{"formula": "Ta₃Nb₂Si₃C₂", "sg": "Imm2", "xc": "PET-MAD-S 1.6 (machine-learned potential)", "remark": "doubtful: the cell and its end members may not have kept one structure", "ΔH_mix relative to Ta₃Nb₂C₅ (Immm) and Ta₃Nb₂Si₅ (Immm) [meV atom⁻¹]": 119.7}
{"formula": "stishovite (silica)", "case": "(100) slab, 16.9 Å thick film", "xc": "revPBE+D3(BJ)", "remark": "doubtful: it includes the strain energy of another functional's geometry", "surface energy [J m⁻²]": 1.62, "lab value": "SiO2 (amorphous, fused silica): mean surface energy 0.3 J/m² (approximate, solid-vapour)"}
{"formula": "ytterbium (Yb)", "sg": "Fm3̄m", "case": "neutral Yb self-interstitial, supercell of 27 atoms", "xc": "PBEsol", "remark": "doubtful; 4f moments left out", "net μ_spin per cell [μB]": 2.756, "maximum atom-resolved spin moment [μB]": 0.400}
{"formula": "TaTiO₄", "sg": "Cmmm", "xc": "PBE", "electronic DOS in a window of about ±0.4 eV centered on the Fermi energy [states/eV per atom]": 0.482, "near-EF spin polarization [%]": 49.19, "maximum atom-resolved spin moment [μB]": 0.507}